Calculated properties

crystal & space group & case & theory & DOS within ~0.4 eV of EF [states/eV per atom] \\
\hline
Ta5AlSi2 & I4/mcm & neutral H interstitial, 32-atom cell & r2SCAN+rVV10 & 0.257 \\